Simulation summary

Compound & Space group & Case & Method & Remark & Result & measured \\
\hline
K2Co2F9 & P3m1 & - & r²SCAN+U & - & formation energy from the elements -2.29 eV atom⁻¹ & - \\
ZrTi4N5 & R-3m & compare: mixture & BEEF-vdW against the same mixture & - & ΔE vs. competing-phase mixture (BEEF-vdW) 34 meV/atom & - \\
SrAlBO4 & #173 & - & hybrid DFT (HSE06) & - & formation energy from the elements -2.96 eV atom⁻¹ & - \\
VCoSbAs & #156 & - & DFT (r2SCAN) & - & magnetization M 0.00 μB/atom & - \\
Cs2Se2 & #71 & - & r²SCAN+rVV10 & - & formation energy from the elements -1.14 eV atom⁻¹ & - \\
HfTaBe4C4 & #164 & - & DFT (r2SCAN) & - & V/N 8.8 Å3/atom & - \\
Li3TeS3Cl & R3m & - & r²SCAN+rVV10 & - & G 7 GPa; Young's modulus 20 GPa & - \\
NiTcCl6 & #148 & - & r²SCAN+rVV10 & - & largest atomic magnetic moment 1.94 μ_B; saturation magnetic polarisation J_s 0.07 T; energy by which FM order is favored over the best competing order -87 meV per magnetic atom & - \\
KEuW2O6 & Fm-3m & - & DFT (r2SCAN) & - & G 107 GPa; Young's modulus 276 GPa & - \\
TlMn2Cr2O8 & #63 & - & r²SCAN+rVV10 & - & V/N 14.4 Å3/atom & - \\
KSeH & #11 & - & DFT (r2SCAN) & - & formation energy from the elements -0.83 eV atom⁻¹ & KSeH (R-3m): formation enthalpy = -35.9 kcal/mol (298 K) \\
BaMg2Cd6 & R-3m & - & DFT (r2SCAN) & - & magnetization M 0.00 μB/atom & - \\
Ag4SnTeSe2 & #166 & - & r²SCAN+rVV10 & - & magnetization M 0.00 μB/atom & - \\
Rb3CrCl5 & #15 & - & r²SCAN+U & - & formation energy from the elements -1.91 eV atom⁻¹ & - \\
CuMnInTe3 & #8 & - & DFT (r2SCAN) & - & V/N 30.6 Å3/atom & - \\
rhombohedral perovskite lanthanum manganite & - & - & r²SCAN+U & - & magnetization M 0.80 μB/atom & - \\
Ni2InSe3 & #166 & - & DFT (PBE) & - & magnetization M 0.00 μB/atom & - \\
NaMgBi & #216 & - & DFT (r2SCAN) & - & V/N 29.6 Å3/atom & - \\
K2ZnO2 & #72 & - & r²SCAN+rVV10 & - & formation energy from the elements -1.52 eV atom⁻¹ & - \\
Pt5Ga3 & #65 & - & DFT (r2SCAN) & - & calculated energy band gap 0.00 eV & - \\
SrEuTh2P4 & #119 & - & DFT (r2SCAN) & the magnetic order is undecided & magnetization M 0.00 μB/atom & - \\
LaPS & #11 & - & DFT (PBE) & - & formation energy from the elements -1.67 eV atom⁻¹ & - \\
beta-SbO2 & C2/c & - & PBEsol, fully quasi-harmonic & - & full-QHA α_V/3 at 300 K (PBEsol) 9.9 ppm/K & - \\
Zr2BrCl3 & Pnma & - & HSEsol & - & V/N 24.3 Å3/atom & - \\